crystal	space group	method	result
NpCe2Li3Se6	C2/m, #12	DFT (r2SCAN)	computed lowest direct bandgap 0.83 eV; computed SOC-corrected band gap 0.77 eV
Rb2PdTe2	Immm	r2SCAN+rVV10	electron effective mass for density of states calculations 1.9 mₑ; CB effective density of states at room temperature 6.8e+19 cm^-3; energy separation to the next conduction band 2.42 eV; m_h* 0.62 mₑ; density-of-states mass m_d* for holes 1.8 mₑ; effective valence band density of states (300 K) 6e+19 cm^-3
bcc radium	-	DFT (r2SCAN)	real part of the dielectric function at 633 nm -5.2; imaginary dielectric function ε_2(633 nm) 13
MnTl2LiI6	P-1, #2	r2SCAN+U+rVV10	ΔH_f -0.7 eV per atom